r2SCAN+rVV10 run on trigonal YSbCl3 (P-3) finished: volume = 32 Å³/atom
r2SCAN run on triclinic Bi2Sb3As3O12 (P-1) finished: volume = 17 Å³/atom
r2SCAN run on tetragonal Ni2SrP4 (I4/mmm) finished: volume = 17 Å³/atom
r2SCAN run on hexagonal AuMnS2 (P63/mmc) finished: volume = 20 Å³/atom
r2SCAN run on hexagonal Al3OsLu2 (P63/mmc) finished: volume = 18 Å³/atom
r2SCAN run on triclinic Be3B7N7Te3 (P1) finished: volume = 14 Å³/atom
r2SCAN run on hexagonal NbSi2P4 (P63/mmc) finished: volume = 20 Å³/atom
r2SCAN+rVV10 run on trigonal Cd5CaAs2Cl6 (P-3m1) finished: volume = 27 Å³/atom
r2SCAN run on rhombohedral Ge2O3 (R-3) finished: volume = 14 Å³/atom
r2SCAN+rVV10 run on rhombohedral ScTlO2 (R-3m) finished: volume = 15 Å³/atom
r2SCAN run on Ti4In2GaC2 (P63/mmc) finished: volume = 15 Å³/atom
r2SCAN+rVV10 run on monoclinic SnAs (C2/m) finished: volume = 28 Å³/atom